Simulation summary

* ordered Cd0.2Mg0.8O (I-4m2, no. 119), N replacing O (site 3 of 3), 20% N-doped: r2SCAN meta-GGA theoretical gap between filled and empty levels 0.000 eV
* ordered Sn0.25Si0.25Ge0.5 (P-4m2, no. 115), Sb replacing Ge, 6.25% Sb-doped: vdW-DF-cx theoretical gap between filled and empty levels 0.000 eV
* ordered Ge0.75Si0.25 (P3m1, no. 156), neutral vacancy on the Ge sublattice (site 2 of 9), 48-atom supercell: HSE06 hybrid DFT (remark: doubtful: the moment doesn't fit the electron count, so bands are partly filled on this k-mesh) theoretical gap between filled and empty levels 0.000 eV, net spin moment of the cell 0.989 μB, largest spin moment on one atom 0.172 μB
* ordered MoS1.25Se0.75 (P3m1, no. 156), In replacing Mo (site 3 of 4), 1 out of 12: vdW-DF theoretical gap between filled and empty levels 0.000 eV
* ordered Mg0.5Zn0.5Se0.25Te0.75 (Pm, no. 6), Sb replacing Te (site 3 of 3), (001) biaxial strain ε = +2% ({0001} in hexagonal indices), substitution fraction 1/12: HSE06 hybrid DFT theoretical gap between filled and empty levels 0.000 eV
* BAlAs2 (P-4m2, no. 115), neutral vacancy on the As sublattice, 32-atom supercell: revPBE+D3(BJ) theoretical gap between filled and empty levels 0.000 eV
* ordered In0.5Ga0.5Se (R3m, no. 160), Pb replacing Ga, doped with 25% lead, biaxially strained by +2% in the ordered crystal's own (0001) plane: TPSS theoretical gap between filled and empty levels 0.000 eV
* tungsten(VI) oxide (WO3) (P4/nmm, no. 129), Nb replacing W, 25% Nb-doped: DFT (PBE) theoretical gap between filled and empty levels 0.000 eV
* SnSi6C7 (R3m), B substituting for C (site 2 of 7), 4.76% B: DFT (PBEsol) theoretical gap between filled and empty levels 0.000 eV
* Pb2SnSe3 (P-3m1, no. 164), Au replacing Sn, 1 out of 4: DFT (PBEsol) theoretical gap between filled and empty levels 0.000 eV
* kesterite-type CZTSe, ε_biaxial = +2.4%, strain plane (001): optB86b-vdW (remark: doubtful: the k-points may have missed a band edge, or a crossing of bands) theoretical gap between filled and empty levels 0.036 eV
* chalcopyrite zinc tin antimonide, neutral antisite Zn on the Sn sublattice, 32-atom supercell: DFT-LDA theoretical gap between filled and empty levels 0.000 eV